Simulation summary

DFT-r2SCAN gives an O atom (bonded to 1 In, 1 Ga and 1 Zn; 3.35 Å from the defect) at an O vacancy (charge 0; the missing O was bonded to 2 In and 2 Zn; nearest metals In at 1.4 Å, Zn at 1.8 Å, In at 2.4 Å, Zn at 2.8 Å and In at 3.8 Å) in amorphous InGaZnO4 (remark: not checked against measurements; a learned potential made the glass; with the core hole its sign may differ) an O 1s binding energy shift without final-state effects, relative to the O average in the defect-free film of -0.69 eV and an initial-state oxygen 1s core-electron binding energy minus that of the same atom without the defect of 0.04 eV.